Calculations on a P atom occupying a Si lattice site (P_Si) (next to 2 C) in Si3C (space group P-4m2) (doped with 16.7% phosphorus) with DFT-PBE yield a density of states N(E) averaged over approximately E_F ± 0.4 eV of 0.179 states/eV per atom.

With BLYP, we obtain for CsCu4As3 (space group P4/mmm) a density of states N(E) averaged over approximately E_F ± 0.4 eV of 0.519 states/eV per atom.